Computed values

r²SCAN + spin-orbit coupling predicts that conduction-band electrons in CoScC₂ in #129 (remark: The undoped crystal's own electrons and holes change the coefficient by 10 μV/K or more up to 10²¹ per cm³ at 300 K, up to 10²¹ at 600 K and up to 10²¹ at 900 K, and the second set's often at heavier doping and lower temperature too. Those values hang on the overlap, and on giving electrons and holes the same relaxation time. r2SCAN can close a real gap) has an absolute Seebeck coefficient S(T = 900 K) at doping level N = 1e+18 cm⁻³ of -14 μV/K, an absolute Seebeck coefficient S(T = 900 K) at doping level N = 1e+19 cm⁻³ of -14 μV/K, an absolute Seebeck coefficient S(T = 900 K) at doping level N = 1e+20 cm⁻³ of -14 μV/K and an absolute Seebeck coefficient S(T = 900 K) at doping level N = 1e+21 cm⁻³ of -20 μV/K.

r²SCAN + spin-orbit coupling gives valence-band holes in C₄H₈Cl₂GeO₂ in #15 an absolute Seebeck coefficient S(T = 900 K) at doping level N = 1e+18 cm⁻³ of 780 μV/K, an absolute Seebeck coefficient S(T = 900 K) at doping level N = 1e+19 cm⁻³ of 582 μV/K, an absolute Seebeck coefficient S(T = 900 K) at doping level N = 1e+20 cm⁻³ of 384 μV/K and an absolute Seebeck coefficient S(T = 900 K) at doping level N = 1e+21 cm⁻³ of 185 μV/K.

r²SCAN + spin-orbit coupling gives holes in Sr(BrO3)2·H2O in C2/c (remark: The holes are so heavy that they may hop rather than move in bands, which the calculation assumes) an absolute Seebeck coefficient S(T = 900 K) at doping level N = 1e+18 cm⁻³ of 849 μV/K, an absolute Seebeck coefficient S(T = 900 K) at doping level N = 1e+19 cm⁻³ of 650 μV/K, an absolute Seebeck coefficient S(T = 900 K) at doping level N = 1e+20 cm⁻³ of 452 μV/K and an absolute Seebeck coefficient S(T = 900 K) at doping level N = 1e+21 cm⁻³ of 253 μV/K.

HSE06 + spin-orbit coupling gives conduction-band electrons in BiCaO₃ in #146 an absolute Seebeck coefficient S(T = 900 K) at doping level N = 1e+18 cm⁻³ of -676 μV/K, an absolute Seebeck coefficient S(T = 900 K) at doping level N = 1e+19 cm⁻³ of -478 μV/K, an absolute Seebeck coefficient S(T = 900 K) at doping level N = 1e+20 cm⁻³ of -284 μV/K and an absolute Seebeck coefficient S(T = 900 K) at doping level N = 1e+21 cm⁻³ of -116 μV/K.

r²SCAN + spin-orbit coupling gives electrons in C4H10CuIN2 in C2/m an absolute Seebeck coefficient S(T = 900 K) at doping level N = 1e+18 cm⁻³ of -601 μV/K, an absolute Seebeck coefficient S(T = 900 K) at doping level N = 1e+19 cm⁻³ of -403 μV/K, an absolute Seebeck coefficient S(T = 900 K) at doping level N = 1e+20 cm⁻³ of -215 μV/K and an absolute Seebeck coefficient S(T = 900 K) at doping level N = 1e+21 cm⁻³ of -81 μV/K.

HSE06 + spin-orbit coupling gives valence-band holes in In₂SeS in #160 an absolute Seebeck coefficient S(T = 900 K) at doping level N = 1e+18 cm⁻³ of -26 μV/K, an absolute Seebeck coefficient S(T = 900 K) at doping level N = 1e+19 cm⁻³ of 237 μV/K, an absolute Seebeck coefficient S(T = 900 K) at doping level N = 1e+20 cm⁻³ of 231 μV/K and an absolute Seebeck coefficient S(T = 900 K) at doping level N = 1e+21 cm⁻³ of 85 μV/K.

r²SCAN + spin-orbit coupling gives electrons in Sr6CdSn(BO3)6 in R-3 an absolute Seebeck coefficient S(T = 900 K) at doping level N = 1e+18 cm⁻³ of -569 μV/K, an absolute Seebeck coefficient S(T = 900 K) at doping level N = 1e+19 cm⁻³ of -371 μV/K, an absolute Seebeck coefficient S(T = 900 K) at doping level N = 1e+20 cm⁻³ of -185 μV/K and an absolute Seebeck coefficient S(T = 900 K) at doping level N = 1e+21 cm⁻³ of -47 μV/K.

r²SCAN + spin-orbit coupling gives holes in BaGa2B2O7 in Cmcm an absolute Seebeck coefficient S(T = 900 K) at doping level N = 1e+18 cm⁻³ of 833 μV/K, an absolute Seebeck coefficient S(T = 900 K) at doping level N = 1e+19 cm⁻³ of 635 μV/K, an absolute Seebeck coefficient S(T = 900 K) at doping level N = 1e+20 cm⁻³ of 437 μV/K and an absolute Seebeck coefficient S(T = 900 K) at doping level N = 1e+21 cm⁻³ of 239 μV/K.

HSE06 + spin-orbit coupling gives holes in Cu2InBS4 in I-4 an absolute Seebeck coefficient S(T = 900 K) at doping level N = 1e+18 cm⁻³ of 820 μV/K, an absolute Seebeck coefficient S(T = 900 K) at doping level N = 1e+19 cm⁻³ of 622 μV/K, an absolute Seebeck coefficient S(T = 900 K) at doping level N = 1e+20 cm⁻³ of 424 μV/K and an absolute Seebeck coefficient S(T = 900 K) at doping level N = 1e+21 cm⁻³ of 226 μV/K.

r²SCAN + spin-orbit coupling gives valence-band holes in rock-salt barium monoselenide in #225 an absolute Seebeck coefficient S(T = 900 K) at doping level N = 1e+18 cm⁻³ of 751 μV/K, an absolute Seebeck coefficient S(T = 900 K) at doping level N = 1e+19 cm⁻³ of 553 μV/K, an absolute Seebeck coefficient S(T = 900 K) at doping level N = 1e+20 cm⁻³ of 359 μV/K and an absolute Seebeck coefficient S(T = 900 K) at doping level N = 1e+21 cm⁻³ of 188 μV/K.

HSE06 + spin-orbit coupling gives electrons in GeAsP in P21 an absolute Seebeck coefficient S(T = 900 K) at doping level N = 1e+18 cm⁻³ of -596 μV/K, an absolute Seebeck coefficient S(T = 900 K) at doping level N = 1e+19 cm⁻³ of -398 μV/K, an absolute Seebeck coefficient S(T = 900 K) at doping level N = 1e+20 cm⁻³ of -212 μV/K and an absolute Seebeck coefficient S(T = 900 K) at doping level N = 1e+21 cm⁻³ of -87 μV/K.

r²SCAN + spin-orbit coupling predicts that conduction-band electrons in α-dicalcium diphosphate has an absolute Seebeck coefficient S(T = 900 K) at doping level N = 1e+18 cm⁻³ of -552 μV/K, an absolute Seebeck coefficient S(T = 900 K) at doping level N = 1e+19 cm⁻³ of -354 μV/K and an absolute Seebeck coefficient S(T = 900 K) at doping level N = 1e+20 cm⁻³ of -168 μV/K.

r²SCAN + spin-orbit coupling gives conduction-band electrons in Cd₂MgS₃ in #36 an absolute Seebeck coefficient S(T = 900 K) at doping level N = 1e+18 cm⁻³ of -448 μV/K, an absolute Seebeck coefficient S(T = 900 K) at doping level N = 1e+19 cm⁻³ of -255 μV/K and an absolute Seebeck coefficient S(T = 900 K) at doping level N = 1e+20 cm⁻³ of -97 μV/K.

r²SCAN + spin-orbit coupling gives electrons in NaAu(IO3)4 in P1 an absolute Seebeck coefficient S(T = 900 K) at doping level N = 1e+18 cm⁻³ of -763 μV/K, an absolute Seebeck coefficient S(T = 900 K) at doping level N = 1e+19 cm⁻³ of -565 μV/K, an absolute Seebeck coefficient S(T = 900 K) at doping level N = 1e+20 cm⁻³ of -366 μV/K and an absolute Seebeck coefficient S(T = 900 K) at doping level N = 1e+21 cm⁻³ of -157 μV/K.

HSE06 + spin-orbit coupling predicts that holes in InB3O6 in C2 has an absolute Seebeck coefficient S(T = 900 K) at doping level N = 1e+18 cm⁻³ of 795 μV/K, an absolute Seebeck coefficient S(T = 900 K) at doping level N = 1e+19 cm⁻³ of 597 μV/K, an absolute Seebeck coefficient S(T = 900 K) at doping level N = 1e+20 cm⁻³ of 399 μV/K and an absolute Seebeck coefficient S(T = 900 K) at doping level N = 1e+21 cm⁻³ of 210 μV/K.

HSE06 + spin-orbit coupling gives holes in Mg3MoN4 in Pmn21 an absolute Seebeck coefficient S(T = 900 K) at doping level N = 1e+18 cm⁻³ of 847 μV/K, an absolute Seebeck coefficient S(T = 900 K) at doping level N = 1e+19 cm⁻³ of 648 μV/K, an absolute Seebeck coefficient S(T = 900 K) at doping level N = 1e+20 cm⁻³ of 450 μV/K and an absolute Seebeck coefficient S(T = 900 K) at doping level N = 1e+21 cm⁻³ of 256 μV/K.

HSE06 + spin-orbit coupling predicts that electrons in Ba3Y2O6 in I4/mmm has an absolute Seebeck coefficient S(T = 900 K) at doping level N = 1e+18 cm⁻³ of -651 μV/K, an absolute Seebeck coefficient S(T = 900 K) at doping level N = 1e+19 cm⁻³ of -453 μV/K, an absolute Seebeck coefficient S(T = 900 K) at doping level N = 1e+20 cm⁻³ of -255 μV/K and an absolute Seebeck coefficient S(T = 900 K) at doping level N = 1e+21 cm⁻³ of -78 μV/K.

r²SCAN + spin-orbit coupling gives electrons in RbH5P2O8 in C2/c an absolute Seebeck coefficient S(T = 900 K) at doping level N = 1e+18 cm⁻³ of -551 μV/K, an absolute Seebeck coefficient S(T = 900 K) at doping level N = 1e+19 cm⁻³ of -354 μV/K and an absolute Seebeck coefficient S(T = 900 K) at doping level N = 1e+20 cm⁻³ of -170 μV/K.

HSE06 + spin-orbit coupling predicts that conduction-band electrons in rhombohedral sodium metaniobate in #161 has an absolute Seebeck coefficient S(T = 900 K) at doping level N = 1e+18 cm⁻³ of -797 μV/K, an absolute Seebeck coefficient S(T = 900 K) at doping level N = 1e+19 cm⁻³ of -599 μV/K, an absolute Seebeck coefficient S(T = 900 K) at doping level N = 1e+20 cm⁻³ of -402 μV/K and an absolute Seebeck coefficient S(T = 900 K) at doping level N = 1e+21 cm⁻³ of -213 μV/K.

r²SCAN + spin-orbit coupling gives conduction-band electrons in TeS₂ (tellurium disulfide) in #5 (remark: The undoped crystal's own electrons and holes change the coefficient by 10 μV/K or more up to 10¹⁸ per cm³ at 900 K, and the second set's often at heavier doping and lower temperature too. Those values hang on the gap, and on giving electrons and holes the same relaxation time. r2SCAN usually makes a gap too narrow. HSE06 gives these bands a gap of 1.77 eV) an absolute Seebeck coefficient S(T = 900 K) at doping level N = 1e+18 cm⁻³ of -688 μV/K, an absolute Seebeck coefficient S(T = 900 K) at doping level N = 1e+19 cm⁻³ of -506 μV/K, an absolute Seebeck coefficient S(T = 900 K) at doping level N = 1e+20 cm⁻³ of -314 μV/K and an absolute Seebeck coefficient S(T = 900 K) at doping level N = 1e+21 cm⁻³ of -153 μV/K.

HSE06 + spin-orbit coupling gives valence-band holes in HfMgBi₂O₆ in #146 an absolute Seebeck coefficient S(T = 900 K) at doping level N = 1e+18 cm⁻³ of 862 μV/K, an absolute Seebeck coefficient S(T = 900 K) at doping level N = 1e+19 cm⁻³ of 663 μV/K, an absolute Seebeck coefficient S(T = 900 K) at doping level N = 1e+20 cm⁻³ of 464 μV/K and an absolute Seebeck coefficient S(T = 900 K) at doping level N = 1e+21 cm⁻³ of 265 μV/K.

HSE06 + spin-orbit coupling gives valence-band holes in AlLiP₂S₆ in #15 an absolute Seebeck coefficient S(T = 900 K) at doping level N = 1e+18 cm⁻³ of 766 μV/K, an absolute Seebeck coefficient S(T = 900 K) at doping level N = 1e+19 cm⁻³ of 568 μV/K, an absolute Seebeck coefficient S(T = 900 K) at doping level N = 1e+20 cm⁻³ of 370 μV/K and an absolute Seebeck coefficient S(T = 900 K) at doping level N = 1e+21 cm⁻³ of 177 μV/K.

HSE06 + spin-orbit coupling gives conduction-band electrons in ThCu₂Ba₂S₅ in #12 an absolute Seebeck coefficient S(T = 900 K) at doping level N = 1e+18 cm⁻³ of -579 μV/K, an absolute Seebeck coefficient S(T = 900 K) at doping level N = 1e+19 cm⁻³ of -382 μV/K, an absolute Seebeck coefficient S(T = 900 K) at doping level N = 1e+20 cm⁻³ of -194 μV/K and an absolute Seebeck coefficient S(T = 900 K) at doping level N = 1e+21 cm⁻³ of -49 μV/K.

r²SCAN + spin-orbit coupling predicts that conduction-band electrons in ZnHg₂O₃ in #36 (remark: The undoped crystal's own electrons and holes change the coefficient by 10 μV/K or more up to 10¹⁹ per cm³ at 300 K, up to 10²⁰ at 600 K and up to 10²⁰ at 900 K, and the second set's often at heavier doping and lower temperature too. Those values hang on the gap, and on giving electrons and holes the same relaxation time. r2SCAN usually makes a gap too narrow. HSE06 gives these bands a gap of 0.08 eV) has an absolute Seebeck coefficient S(T = 900 K) at doping level N = 1e+18 cm⁻³ of -57 μV/K, an absolute Seebeck coefficient S(T = 900 K) at doping level N = 1e+19 cm⁻³ of -62 μV/K and an absolute Seebeck coefficient S(T = 900 K) at doping level N = 1e+20 cm⁻³ of -92 μV/K.